GGA-PBE predicts that ordered Zr0.5Ti0.5N (space group #166) has a density of states within about 0.2 eV of the Fermi level of 0.390 states/eV per atom and a mean Fermi velocity of 6.769 10⁵ m/s.
r2SCAN+D3(BJ)-ATM gives IrWO5 (space group #38) a density of states within about 0.2 eV of the Fermi level of 0.231 states/eV per atom.
GGA-PBE gives SbTe3 (space group #160) a density of states within about 0.2 eV of the Fermi level of 0.620 states/eV per atom and a mean Fermi velocity of 7.817 10⁵ m/s.
GGA-PBE gives Ag (silver) (remark: doubtful) a density of states within about 0.2 eV of the Fermi level of 0.276 states/eV per atom.
DFT-LDA gives WZrS4 (space group P-6m2) (+1.5% biaxial strain in the (0001) plane) (remark: doubtful: the k-mesh, or the interpolation on it, may be too coarse) a density of states within about 0.2 eV of the Fermi level of 0.191 states/eV per atom.
GGA-PBEsol gives tetragonal molybdenum digermanide (-0.5% biaxial strain in the (001) plane) a density of states within about 0.2 eV of the Fermi level of 0.243 states/eV per atom, a mean Fermi velocity of 4.053 10⁵ m/s, an energy relative to the unstrained cell of 1.062 meV/atom and a mean in-plane stress, positive in tension of -2.078 GPa.
WC gives IrPt2 (space group Immm) (+3% biaxial strain in the (001) plane) (remark: doubtful: the average over energy may be far from the value at the Fermi level itself, and can even change the other way) a density of states within about 0.2 eV of the Fermi level of 1.774 states/eV per atom.
LAK predicts that SnSi4CGe4 (space group #160) (remark: doubtful) has a density of states within about 0.2 eV of the Fermi level of 0.044 states/eV per atom.
r²SCAN gives Pt (platinum) a density of states within about 0.2 eV of the Fermi level of 1.696 states/eV per atom and a mean Fermi velocity of 4.468 10⁵ m/s.
GGA-PBE predicts that WTaSe4 (space group #187) has a density of states within about 0.2 eV of the Fermi level of 0.428 states/eV per atom.
r²SCAN gives ordered W0.5Mo0.5 (space group #123) a density of states within about 0.2 eV of the Fermi level of 0.488 states/eV per atom.
r²SCAN gives AuIn3 (space group #12) (-2.25% biaxial strain in the (001) plane) a density of states within about 0.2 eV of the Fermi level of 0.357 states/eV per atom.